Computed values

formula & symmetry & theory & density [g/cm³] & energy above competing phases [meV/atom] & cohesive energy [eV/atom] & states at Fermi level [per eV per atom] \\
\hline
intermetallic Y$_{4}$CuSn$_{3}$ & I$\bar{4}$2m, #121 & r²SCAN & 6.27 & 261 & 4.31 & 0.66 \\